Ta₂Mg₂O₇ in P1̄, (010) face, 10.3-Å-thick slab; DFT-r2SCAN; conduction band minimum below the vacuum level: 2.37 eV
Sn₃S₂Se₄, neutral Se-on-Sn antisite (next to 4 S and 2 Se) in a sheet, calculated in a cell of 27 atoms; LAK; conduction band minimum below the vacuum level: 4.82 eV